Relaxed structures from a DFT study of interstitial F at the coincidence interface of Al3Sc(111) with N-terminated wurtzite AlN(000-1)

They can include metastable forms and reference structures, such as a clean host or a free molecule. Learned potentials proposed many of the starting structures, and made any amorphous part.

A slab (Al133FN52Sc27, net moment 6.4 μB), relaxed in r2SCAN with the first 42 atoms held:
213
Lattice="11.5584 0 0 -5.7792 10.0099 0 0 0 37.7" pbc="T T F"
N 8.093 0.797 13.529
N -0.288 1.554 13.53
Al 9.463 2.091 13.466
N 9.018 3.924 13.533
N 5.02 0.044 13.587
N 2.839 2.342 13.647
N 5.932 3.157 13.574
N 0.586 4.606 13.583
N 3.678 5.422 13.57
N 6.767 6.238 13.65
N -1.651 6.96 13.588
N 1.432 7.695 13.643
N 4.521 8.515 13.576
N -3.883 9.276 13.588
Al 3.24 0.523 14.183
Al 6.345 1.363 14.18
Al 1.031 2.829 14.208
Al 4.173 3.673 14.19
Al 7.252 4.425 14.202
Al -1.172 5.153 14.186
Al 1.919 5.875 14.188
Al 4.947 6.727 14.184
Al -3.413 7.491 14.183
Al -0.34 8.261 14.179
Al 2.761 9.023 14.195
Al 5.872 9.765 14.184
Al -2.12 7.066 16.731
Al -3.563 9.593 16.725
Al -0.656 9.577 16.728
Al 6.552 2.018 16.8
Al 0.74 2.106 16.828
Sc 3.612 2.074 16.824
Al 5.075 4.538 16.765
Al 7.989 4.525 16.83
Al -0.712 4.599 16.801
Al 2.209 4.629 16.763
Sc 6.587 7.032 16.822
Sc 0.801 7.121 16.827
Al 3.72 7.064 16.758
Al 2.271 9.589 16.826
Al 5.16 9.605 16.795
Sc 9.444 2.069 16.915
N 3.24 0.551 6.542
N 4.124 3.631 6.535
N 1.892 5.927 6.54
N 5.008 6.716 6.502
N -3.433 7.481 6.543
N -0.328 8.248 6.521
N 6.351 1.312 6.554
N 0.997 2.846 6.592
N 7.237 4.399 6.555
N -1.214 5.17 6.566
N 2.786 9.017 6.56
N 5.895 9.795 6.618
Al 5.07 0.016 6.836
N 9.461 2.09 6.815
Al -1.601 6.952 6.843
Al 4.616 8.488 6.846
Al 8.087 0.833 6.874
Al -0.297 1.562 6.861
Al 2.733 2.362 6.864
Al 5.918 3.054 6.858
Al 9.06 3.909 6.876
Al 0.518 4.604 6.85
Al 3.72 5.473 6.853
Al 6.728 6.217 6.852
Al 1.393 7.744 6.859
Al -3.929 9.295 6.878
N 4.981 0.037 8.811
Al 9.452 2.083 8.835
N 2.843 2.329 8.799
N 5.895 3.166 8.798
N 0.59 4.684 8.816
N 3.657 5.402 8.8
N 6.806 6.215 8.794
N -1.682 6.985 8.815
N 1.465 7.715 8.797
N 4.523 8.494 8.817
N -3.842 9.263 8.816
N 8.104 0.757 8.89
N 8.976 3.917 8.889
N -0.308 1.581 8.969
Al 6.318 1.326 9.183
Al 1.042 2.875 9.185
Al -1.202 5.192 9.196
Al 5 6.709 9.204
Al -0.334 8.254 9.206
Al 5.893 9.766 9.172
Al 3.244 0.541 9.296
Al 4.125 3.63 9.288
Al 7.218 4.434 9.29
Al 1.899 5.936 9.292
Al -3.424 7.479 9.296
Al 2.779 8.988 9.296
N 6.309 1.343 11.149
N 3.227 0.55 11.218
N 1.07 2.87 11.162
N 4.128 3.632 11.204
N 7.208 4.443 11.203
N -1.181 5.19 11.159
N 1.904 5.94 11.21
N 5.007 6.704 11.17
N -3.436 7.475 11.219
N -0.318 8.253 11.18
N 2.762 8.981 11.21
N 5.908 9.738 11.151
Al 8.073 0.78 11.543
Al -0.274 1.557 11.457
N 9.448 2.096 11.455
Al 5.015 0.04 11.64
Al 9.009 3.948 11.551
Al 0.578 4.636 11.643
Al -1.644 6.965 11.643
Al 4.556 8.501 11.639
Al 2.809 2.349 11.679
Al 5.908 3.131 11.657
Al 3.682 5.429 11.652
Al 6.768 6.224 11.681
Al 1.435 7.714 11.679
Al -3.891 9.273 11.657
Al 0.766 5.408 19.149
Al 5.121 7.923 19.15
Sc 0.805 0.429 19.223
Al 3.676 0.388 19.168
Sc 6.567 0.368 19.222
Al 9.471 0.384 19.201
Al -0.662 2.932 19.205
Al 2.206 2.933 19.17
Al 5.118 2.895 19.151
Al 7.975 2.897 19.205
Sc -2.148 5.419 19.224
Sc 3.669 5.409 19.224
Al 6.543 5.382 19.173
Al -3.548 7.925 19.171
Al -0.684 7.912 19.166
Al 2.255 7.909 19.169
Sc 0.781 3.752 21.549
Sc -2.108 8.744 21.55
Al -0.653 1.238 21.569
Al 2.225 1.242 21.559
Al 5.112 1.232 21.553
Al 8.004 1.233 21.567
Al -2.115 3.748 21.571
Al 3.666 3.744 21.558
Sc 6.548 3.734 21.556
Al -3.561 6.241 21.562
Al -0.671 6.244 21.553
Al 2.234 6.241 21.556
Al 5.118 6.24 21.561
Al -4.994 8.748 21.559
Al 0.784 8.742 21.553
Sc 3.678 8.739 21.55
Al 0.779 2.072 23.919
Sc 3.669 2.074 23.921
Al 6.563 2.084 23.934
Sc 9.45 2.075 23.935
Al -0.665 4.571 23.93
Al 2.228 4.577 23.919
Al 5.113 4.577 23.923
Al 8.001 4.571 23.935
Al -2.11 7.074 23.921
Sc 0.782 7.076 23.902
Al 3.678 7.073 23.916
Sc 6.565 7.073 23.936
Al -3.557 9.579 23.913
Al -0.663 9.582 23.915
Al 2.231 9.582 23.92
Al 5.117 9.58 23.921
Sc 0.776 0.4 26.279
Al 3.666 0.391 26.263
Sc 6.573 0.412 26.27
Al 9.461 0.419 26.304
Al -0.682 2.898 26.318
Al 2.227 2.899 26.294
Al 5.125 2.931 26.288
Al 8 2.912 26.339
Sc -2.108 5.404 26.29
Al 0.783 5.422 26.276
Sc 3.673 5.415 26.295
Al 6.568 5.385 26.313
Al -3.541 7.91 26.309
Al -0.669 7.919 26.258
Al 2.242 7.914 26.25
Al 5.128 7.909 26.292
Al 5.025 1.312 28.501
Al 0.801 8.691 28.497
Sc 0.782 3.753 28.605
Al -0.647 6.264 28.634
Sc 3.663 8.746 28.627
Al 2.187 1.228 28.693
Al 3.656 3.79 28.71
Al -3.53 6.212 28.687
Al 2.247 6.248 28.676
Al 5.108 6.235 28.683
Al -4.98 8.754 28.662
Sc -2.051 8.785 28.694
Al -0.681 1.237 28.785
Al 8.068 1.297 28.752
Al -2.097 3.723 28.799
Sc 6.53 3.731 28.779
Al 6.278 0.331 30.575
Sc 0.79 7.239 30.938
Sc 3.822 2.011 31.009
Al -0.49 4.677 31.028
Al -2.106 6.878 30.951
Al 3.698 7.039 31.01
Sc 6.578 7.003 31.002
Al 5.227 9.577 30.965
Al 0.824 2.042 31.056
Al 4.911 4.677 31.111
Al -3.69 9.597 31.059
Al 2.219 4.597 31.155
F 5.393 1.026 31.982

A slab (Al133FN52Sc27, net moment 6.4 μB), relaxed in r2SCAN with the first 42 atoms held:
213
Lattice="11.5584 0 0 -5.7792 10.0099 0 0 0 37.7" pbc="T T F"
N 8.093 0.797 13.529
N -0.288 1.554 13.53
Al 9.463 2.091 13.466
N 9.018 3.924 13.533
N 5.02 0.044 13.587
N 2.839 2.342 13.647
N 5.932 3.157 13.574
N 0.586 4.606 13.583
N 3.678 5.422 13.57
N 6.767 6.238 13.65
N -1.651 6.96 13.588
N 1.432 7.695 13.643
N 4.521 8.515 13.576
N -3.883 9.276 13.588
Al 3.24 0.523 14.183
Al 6.345 1.363 14.18
Al 1.031 2.829 14.208
Al 4.173 3.673 14.19
Al 7.252 4.425 14.202
Al -1.172 5.153 14.186
Al 1.919 5.875 14.188
Al 4.947 6.727 14.184
Al -3.413 7.491 14.183
Al -0.34 8.261 14.179
Al 2.761 9.023 14.195
Al 5.872 9.765 14.184
Al -2.12 7.066 16.731
Al -3.563 9.593 16.725
Al -0.656 9.577 16.728
Al 6.552 2.018 16.8
Al 0.74 2.106 16.828
Sc 3.612 2.074 16.824
Al 5.075 4.538 16.765
Al 7.989 4.525 16.83
Al -0.712 4.599 16.801
Al 2.209 4.629 16.763
Sc 6.587 7.032 16.822
Sc 0.801 7.121 16.827
Al 3.72 7.064 16.758
Al 2.271 9.589 16.826
Al 5.16 9.605 16.795
Sc 9.444 2.069 16.915
N 3.24 0.549 6.542
N 4.124 3.63 6.534
N 1.892 5.926 6.54
N 5.008 6.714 6.501
N -3.433 7.48 6.543
N -0.328 8.247 6.52
N 6.351 1.31 6.554
N 0.998 2.844 6.591
N 7.237 4.398 6.555
N -1.214 5.169 6.567
N 2.786 9.015 6.56
N 5.895 9.794 6.617
Al 5.07 0.014 6.836
N 9.462 2.088 6.815
Al 0.518 4.603 6.85
Al -1.601 6.951 6.843
Al 4.616 8.486 6.845
Al 8.088 0.832 6.874
Al -0.296 1.561 6.861
Al 2.733 2.361 6.864
Al 5.918 3.052 6.858
Al 9.06 3.908 6.876
Al 3.72 5.472 6.853
Al 6.728 6.215 6.851
Al 1.394 7.743 6.859
Al -3.928 9.294 6.878
N 4.981 0.036 8.81
Al 9.452 2.082 8.834
N 2.843 2.327 8.799
N 5.895 3.165 8.798
N 0.591 4.683 8.816
N 3.657 5.401 8.8
N 6.806 6.214 8.793
N -1.682 6.984 8.815
N 1.465 7.714 8.797
N 4.523 8.493 8.816
N -3.842 9.262 8.815
N 8.104 0.755 8.889
N 8.976 3.916 8.889
N -0.308 1.58 8.968
Al 6.319 1.325 9.183
Al 1.042 2.873 9.186
Al -1.202 5.191 9.195
Al 5.001 6.708 9.204
Al -0.334 8.253 9.206
Al 5.894 9.765 9.172
Al 3.244 0.54 9.296
Al 4.126 3.628 9.288
Al 7.218 4.433 9.29
Al 1.899 5.935 9.291
Al -3.424 7.478 9.295
Al 2.779 8.987 9.296
N 6.309 1.342 11.149
N 3.227 0.549 11.218
N 1.07 2.869 11.163
N 4.128 3.631 11.204
N 7.208 4.442 11.202
N -1.181 5.189 11.159
N 1.904 5.939 11.21
N 5.007 6.703 11.169
N -3.436 7.474 11.219
N -0.317 8.252 11.18
N 2.762 8.981 11.21
N 5.909 9.737 11.151
Al 8.073 0.779 11.544
Al -0.274 1.556 11.458
N 9.448 2.095 11.455
Al 5.015 0.04 11.64
Al 9.009 3.947 11.551
Al 0.578 4.635 11.643
Al -1.644 6.964 11.643
Al 4.556 8.5 11.639
Al 2.809 2.348 11.679
Al 5.908 3.13 11.656
Al 3.682 5.428 11.652
Al 6.768 6.223 11.681
Al 1.436 7.713 11.678
Al -3.891 9.272 11.657
Sc 0.805 0.429 19.222
Al 3.676 0.387 19.167
Sc 6.567 0.367 19.221
Al 9.471 0.384 19.202
Al -0.662 2.932 19.205
Al 2.207 2.934 19.17
Al 5.119 2.895 19.152
Al 7.975 2.897 19.205
Sc -2.148 5.419 19.224
Al 0.766 5.408 19.151
Sc 3.669 5.41 19.224
Al 6.543 5.381 19.173
Al -3.548 7.925 19.171
Al -0.683 7.911 19.167
Al 2.255 7.909 19.17
Al 5.121 7.923 19.151
Sc 0.781 3.752 21.549
Al -0.654 1.238 21.566
Al 2.225 1.241 21.556
Al 5.114 1.231 21.551
Al 8.005 1.232 21.566
Al -2.115 3.749 21.571
Al 3.666 3.746 21.556
Sc 6.548 3.732 21.559
Al -3.561 6.242 21.563
Al -0.671 6.245 21.554
Al 2.234 6.242 21.559
Al 5.117 6.24 21.562
Al -4.993 8.747 21.558
Sc -2.106 8.744 21.55
Al 0.784 8.739 21.554
Sc 3.677 8.74 21.551
Al 0.78 2.07 23.916
Sc 3.671 2.075 23.911
Al 6.564 2.078 23.935
Sc 9.453 2.074 23.932
Al -0.666 4.574 23.931
Al 2.228 4.579 23.92
Al 5.115 4.578 23.921
Al 8.001 4.575 23.934
Al -2.112 7.072 23.921
Sc 0.783 7.078 23.914
Al 3.678 7.071 23.915
Sc 6.561 7.073 23.942
Al -3.558 9.576 23.908
Al -0.66 9.582 23.919
Al 2.229 9.582 23.929
Al 5.119 9.579 23.917
Al 3.661 0.381 26.247
Sc 0.781 0.393 26.275
Sc 6.567 0.416 26.277
Al 9.464 0.409 26.307
Al -0.685 2.896 26.313
Al 2.239 2.892 26.281
Al 5.13 2.935 26.274
Al 8.004 2.922 26.321
Sc -2.1 5.414 26.293
Al 0.788 5.429 26.283
Sc 3.673 5.414 26.292
Al 6.571 5.392 26.325
Al -3.544 7.907 26.305
Al -0.671 7.913 26.267
Al 2.239 7.913 26.271
Al 5.12 7.908 26.306
Al 4.963 1.32 28.463
Al 0.778 8.627 28.504
Sc 0.8 3.735 28.572
Al 2.186 1.212 28.679
Al 8.175 1.347 28.65
Al 3.664 3.789 28.701
Al -3.534 6.206 28.684
Al -0.658 6.25 28.704
Al 2.249 6.233 28.69
Al 5.113 6.221 28.7
Al -4.973 8.737 28.668
Sc 3.649 8.743 28.661
Sc -2.071 8.77 28.686
Al -0.65 1.221 28.782
Al -2.071 3.724 28.759
Sc 6.54 3.703 28.789
Al 6.438 0.426 30.432
Sc 3.813 1.998 30.948
Al 0.851 2.029 31.034
Al -0.524 4.589 30.975
Sc 6.623 6.984 31.019
Sc 0.791 7.235 31.005
Al 5.256 9.543 30.97
Al 2.223 4.568 31.129
Al 4.916 4.644 31.126
Al 3.725 7.031 31.051
Al -3.662 9.587 31.079
Al -2.054 6.855 31.192
F -0.798 7.708 32.22

A slab (Al133FN52Sc27, net moment 5.2 μB), relaxed in r2SCAN with the first 42 atoms held:
213
Lattice="11.5584 0 0 -5.7792 10.0099 0 0 0 37.7" pbc="T T F"
N 8.093 0.797 13.529
N -0.288 1.554 13.53
Al 9.463 2.091 13.466
N 9.018 3.924 13.533
N 5.02 0.044 13.587
N 2.839 2.342 13.647
N 5.932 3.157 13.574
N 0.586 4.606 13.583
N 3.678 5.422 13.57
N 6.767 6.238 13.65
N -1.651 6.96 13.588
N 1.432 7.695 13.643
N 4.521 8.515 13.576
N -3.883 9.276 13.588
Al 3.24 0.523 14.183
Al 6.345 1.363 14.18
Al 1.031 2.829 14.208
Al 4.173 3.673 14.19
Al 7.252 4.425 14.202
Al -1.172 5.153 14.186
Al 1.919 5.875 14.188
Al 4.947 6.727 14.184
Al -3.413 7.491 14.183
Al -0.34 8.261 14.179
Al 2.761 9.023 14.195
Al 5.872 9.765 14.184
Al -2.12 7.066 16.731
Al -3.563 9.593 16.725
Al -0.656 9.577 16.728
Al 6.552 2.018 16.8
Al 0.74 2.106 16.828
Sc 3.612 2.074 16.824
Al 5.075 4.538 16.765
Al 7.989 4.525 16.83
Al -0.712 4.599 16.801
Al 2.209 4.629 16.763
Sc 6.587 7.032 16.822
Sc 0.801 7.121 16.827
Al 3.72 7.064 16.758
Al 2.271 9.589 16.826
Al 5.16 9.605 16.795
Sc 9.444 2.069 16.915
F -0.314 8.229 4.918
N -0.334 8.252 6.414
N 3.226 0.553 6.519
N 4.114 3.627 6.54
N -1.222 5.165 6.527
N 1.884 5.931 6.537
N 4.992 6.724 6.509
N -3.447 7.494 6.536
N 6.351 1.319 6.573
N 7.231 4.412 6.556
N 2.784 9.031 6.564
N 0.986 2.843 6.736
N 9.454 2.09 6.846
N 5.883 9.802 6.781
Al 5.005 0.109 6.853
Al 8.092 0.8 6.875
Al -0.319 1.568 6.896
Al 2.741 2.321 6.868
Al 5.916 3.064 6.867
Al 9.055 3.911 6.878
Al 0.504 4.619 6.859
Al 3.709 5.469 6.863
Al 6.715 6.23 6.858
Al -1.666 6.897 6.862
Al 1.491 7.759 6.873
Al 4.561 8.501 6.86
Al -3.903 9.326 6.879
N 2.867 2.331 8.814
N 5.893 3.171 8.804
N 0.578 4.717 8.819
N 3.647 5.406 8.806
N 6.803 6.219 8.796
N -1.659 7.012 8.787
N 1.405 7.721 8.787
N 4.502 8.463 8.848
N -3.829 9.247 8.829
N -0.773 10.003 8.794
N 8.092 0.777 8.924
Al 9.422 2.101 8.86
N 8.97 3.942 8.886
N -0.343 1.593 9.09
Al 1.052 2.894 9.099
Al 5.889 9.743 9.08
Al 6.314 1.325 9.187
Al -1.203 5.204 9.21
Al 4.995 6.703 9.227
Al 3.253 0.532 9.266
Al 4.124 3.635 9.3
Al 7.213 4.439 9.297
Al 1.887 5.949 9.298
Al -3.423 7.482 9.301
Al -0.338 8.253 9.321
Al 2.759 8.993 9.259
N 1.076 2.888 11.133
N 5.906 9.725 11.126
N 3.228 0.548 11.204
N 6.292 1.343 11.152
Al -0.297 1.566 11.224
N 4.127 3.637 11.212
N 7.203 4.445 11.207
N -1.188 5.199 11.162
N 1.902 5.949 11.212
N 5.006 6.698 11.182
N -3.432 7.469 11.22
N -0.325 8.253 11.226
N 2.75 8.979 11.196
N 9.43 2.106 11.446
Al 8.066 0.781 11.523
Al 9.003 3.952 11.559
Al 0.579 4.631 11.637
Al 4.553 8.509 11.618
Al -3.903 9.28 11.64
Al 5.002 0.052 11.658
Al 2.796 2.349 11.658
Al 5.902 3.132 11.659
Al 3.678 5.429 11.656
Al 6.766 6.225 11.686
Al -1.655 6.96 11.671
Al 1.443 7.717 11.696
Sc 0.803 0.43 19.223
Al 3.675 0.388 19.169
Sc 6.566 0.367 19.22
Al 9.47 0.384 19.204
Al -0.664 2.932 19.207
Al 2.205 2.934 19.172
Al 5.118 2.895 19.152
Al 7.973 2.898 19.206
Sc -2.149 5.419 19.225
Al 0.765 5.407 19.151
Sc 3.668 5.409 19.227
Al 6.542 5.382 19.173
Al -3.548 7.926 19.17
Al -0.685 7.912 19.167
Al 2.254 7.909 19.17
Al 5.119 7.925 19.15
Al -0.655 1.239 21.568
Al 2.224 1.242 21.558
Al 5.112 1.232 21.55
Al 8.004 1.233 21.564
Al -2.117 3.748 21.57
Al 3.665 3.745 21.558
Sc 6.545 3.734 21.558
Sc 0.78 3.753 21.553
Al -3.561 6.241 21.565
Al -0.672 6.244 21.555
Al 2.233 6.241 21.558
Al 5.116 6.24 21.564
Al -4.995 8.748 21.56
Sc -2.108 8.744 21.55
Al 0.783 8.74 21.553
Sc 3.675 8.739 21.554
Al 0.778 2.072 23.922
Sc 3.669 2.074 23.916
Al 6.562 2.082 23.932
Sc 9.45 2.074 23.934
Al -0.666 4.572 23.932
Al 2.228 4.577 23.923
Al 5.112 4.578 23.924
Al 8.001 4.572 23.931
Al -2.113 7.071 23.919
Sc 0.782 7.077 23.912
Al 3.678 7.07 23.917
Sc 6.562 7.074 23.943
Al -3.559 9.578 23.911
Al -0.661 9.584 23.913
Al 2.229 9.583 23.924
Al 5.118 9.581 23.92
Sc 0.779 0.396 26.279
Al 3.664 0.387 26.255
Sc 6.567 0.419 26.254
Al 9.461 0.417 26.312
Al -0.682 2.896 26.319
Al 2.233 2.894 26.29
Al 5.124 2.931 26.284
Al 8 2.917 26.327
Sc -2.107 5.403 26.289
Al 0.785 5.42 26.279
Sc 3.673 5.414 26.299
Al 6.566 5.382 26.318
Al -3.543 7.907 26.308
Al -0.673 7.915 26.258
Al 2.241 7.915 26.266
Al 5.119 7.912 26.306
Al 4.996 1.31 28.488
Al 0.788 8.654 28.482
Sc 0.793 3.745 28.601
Al -0.647 6.255 28.64
Al 2.192 1.216 28.687
Al 8.14 1.334 28.685
Al 3.66 3.788 28.71
Al -3.541 6.206 28.681
Al 2.245 6.241 28.685
Al 5.107 6.225 28.694
Al -4.977 8.747 28.67
Sc 3.657 8.748 28.656
Sc -2.057 8.771 28.684
Al -0.661 1.234 28.786
Al -2.082 3.738 28.801
Sc 6.534 3.712 28.789
Al 6.39 0.341 30.503
Sc 3.806 2 30.96
Al -0.47 4.676 31.026
Al -2.129 6.826 30.954
Al 3.697 7.025 31.03
Sc 6.577 6.995 31.01
Sc 0.781 7.276 30.952
Al 5.253 9.571 30.977
Al 0.846 2.034 31.055
Al 4.908 4.648 31.14
Al -3.651 9.583 31.085
Al 2.223 4.59 31.157

A slab (Al133FN52Sc27, net moment 7.2 μB), relaxed in r2SCAN with the first 42 atoms held:
213
Lattice="11.5584 0 0 -5.7792 10.0099 0 0 0 37.7" pbc="T T F"
N 8.093 0.797 13.529
N -0.288 1.554 13.53
Al 9.463 2.091 13.466
N 9.018 3.924 13.533
N 5.02 0.044 13.587
N 2.839 2.342 13.647
N 5.932 3.157 13.574
N 0.586 4.606 13.583
N 3.678 5.422 13.57
N 6.767 6.238 13.65
N -1.651 6.96 13.588
N 1.432 7.695 13.643
N 4.521 8.515 13.576
N -3.883 9.276 13.588
Al 3.24 0.523 14.183
Al 6.345 1.363 14.18
Al 1.031 2.829 14.208
Al 4.173 3.673 14.19
Al 7.252 4.425 14.202
Al -1.172 5.153 14.186
Al 1.919 5.875 14.188
Al 4.947 6.727 14.184
Al -3.413 7.491 14.183
Al -0.34 8.261 14.179
Al 2.761 9.023 14.195
Al 5.872 9.765 14.184
Al -2.12 7.066 16.731
Al -3.563 9.593 16.725
Al -0.656 9.577 16.728
Al 6.552 2.018 16.8
Al 0.74 2.106 16.828
Sc 3.612 2.074 16.824
Al 5.075 4.538 16.765
Al 7.989 4.525 16.83
Al -0.712 4.599 16.801
Al 2.209 4.629 16.763
Sc 6.587 7.032 16.822
Sc 0.801 7.121 16.827
Al 3.72 7.064 16.758
Al 2.271 9.589 16.826
Al 5.16 9.605 16.795
Sc 9.444 2.069 16.915
F -0.34 1.533 4.432
Al -0.385 1.513 6.109
N 3.231 0.559 6.516
N 6.336 1.325 6.519
N 0.989 2.85 6.499
N 4.116 3.64 6.504
N 7.226 4.406 6.524
N -1.223 5.186 6.504
N 1.893 5.938 6.522
N 4.999 6.725 6.497
N -3.447 7.5 6.523
N -0.335 8.257 6.506
N 2.779 9.028 6.524
N 9.483 2.089 6.746
Al 5.053 0.022 6.827
Al 8.085 0.842 6.828
Al 2.81 2.393 6.835
Al 5.853 3.087 6.819
Al 9.055 3.916 6.818
Al 0.499 4.661 6.833
Al 3.723 5.418 6.824
Al 6.732 6.222 6.847
Al -1.618 6.961 6.822
Al 1.395 7.754 6.844
N 5.869 9.843 6.793
Al 4.59 8.498 6.859
Al -3.931 9.314 6.872
Al 9.512 2.081 8.7
N 4.987 0.054 8.793
N 8.113 0.77 8.824
N 2.776 2.324 8.769
N 5.913 3.149 8.784
N 8.979 3.913 8.821
N 0.593 4.656 8.769
N 3.651 5.43 8.793
N 6.794 6.213 8.781
N -1.681 6.979 8.793
N 1.447 7.719 8.781
N 4.499 8.48 8.809
N -3.824 9.26 8.8
Al 5.877 9.821 8.972
Al 6.336 1.336 9.196
N -0.339 1.629 9.234
Al 4.117 3.632 9.199
Al -1.211 5.179 9.185
Al 4.99 6.712 9.228
Al -0.344 8.259 9.203
Al 3.234 0.549 9.286
Al 1.035 2.88 9.289
Al 7.225 4.42 9.27
Al 1.899 5.94 9.276
Al -3.429 7.48 9.288
Al 2.766 8.999 9.282
N 6.311 1.336 11.148
N -1.183 5.183 11.143
N 5.907 9.713 11.137
N 3.226 0.555 11.208
Al -0.321 1.551 11.235
N 1.088 2.897 11.212
N 4.128 3.627 11.162
N 7.213 4.445 11.188
N 1.893 5.943 11.197
N 5.003 6.7 11.177
N -3.434 7.472 11.21
N -0.325 8.254 11.173
N 2.755 8.991 11.196
N 9.417 2.103 11.499
Al 5.008 0.042 11.638
Al 8.072 0.785 11.566
Al 5.905 3.133 11.636
Al 9.004 3.94 11.563
Al 3.677 5.419 11.635
Al -1.649 6.962 11.638
Al 4.564 8.511 11.624
Al -3.912 9.279 11.64
Al 2.815 2.354 11.682
Al 0.576 4.642 11.665
Al 6.768 6.224 11.675
Al 1.433 7.719 11.671
Sc 0.803 0.431 19.223
Al 3.674 0.388 19.169
Sc 6.566 0.367 19.22
Al 9.469 0.384 19.204
Al -0.664 2.932 19.208
Al 2.205 2.934 19.172
Al 5.118 2.895 19.152
Al 7.972 2.898 19.206
Sc -2.149 5.419 19.226
Al 0.764 5.407 19.151
Sc 3.668 5.409 19.227
Al 6.542 5.382 19.173
Al -3.548 7.927 19.17
Al -0.685 7.912 19.167
Al 2.254 7.909 19.171
Al 5.118 7.925 19.15
Al -0.656 1.239 21.568
Al 2.223 1.242 21.558
Al 5.111 1.232 21.55
Al 8.003 1.233 21.565
Al -2.117 3.748 21.57
Al 3.664 3.745 21.558
Sc 6.545 3.734 21.558
Sc 0.78 3.753 21.553
Al -3.562 6.241 21.565
Al -0.673 6.244 21.555
Al 2.232 6.241 21.559
Al 5.115 6.24 21.565
Al -4.996 8.748 21.56
Sc -2.109 8.744 21.55
Al 0.783 8.74 21.553
Sc 3.675 8.739 21.554
Al 0.777 2.072 23.922
Sc 3.669 2.074 23.916
Al 6.562 2.082 23.933
Sc 9.45 2.074 23.934
Al -0.667 4.572 23.932
Al 2.227 4.577 23.924
Al 5.112 4.578 23.924
Al 8.001 4.572 23.931
Al -2.113 7.071 23.919
Sc 0.782 7.077 23.913
Al 3.677 7.07 23.917
Sc 6.562 7.074 23.943
Al -3.559 9.578 23.911
Al -0.661 9.584 23.913
Al 2.228 9.583 23.924
Al 5.118 9.581 23.92
Sc 0.779 0.396 26.279
Al 3.663 0.387 26.255
Sc 6.567 0.419 26.255
Al 9.461 0.417 26.312
Al -0.683 2.896 26.319
Al 2.232 2.894 26.29
Al 5.124 2.931 26.284
Al 8 2.917 26.327
Sc -2.108 5.403 26.289
Al 0.784 5.42 26.28
Sc 3.673 5.414 26.299
Al 6.566 5.382 26.318
Al -3.543 7.907 26.308
Al -0.673 7.915 26.258
Al 2.241 7.915 26.266
Al 5.119 7.912 26.306
Al 4.995 1.31 28.488
Al 0.788 8.653 28.482
Sc 0.793 3.745 28.601
Al -0.647 6.255 28.641
Al 2.191 1.216 28.688
Al 8.14 1.335 28.685
Al 3.659 3.788 28.71
Al -3.542 6.206 28.681
Al 2.244 6.241 28.686
Al 5.107 6.225 28.694
Al -4.978 8.747 28.67
Sc 3.657 8.748 28.656
Sc -2.058 8.771 28.685
Al -0.661 1.234 28.786
Al -2.082 3.738 28.801
Sc 6.534 3.712 28.789
Al 6.39 0.341 30.502
Sc 3.805 2 30.96
Al -0.47 4.675 31.027
Al -2.129 6.825 30.954
Al 3.696 7.025 31.03
Sc 6.576 6.996 31.011
Sc 0.78 7.275 30.952
Al 5.252 9.571 30.978
Al 0.844 2.034 31.055
Al 4.907 4.648 31.14
Al -3.652 9.584 31.085
Al 2.223 4.59 31.157
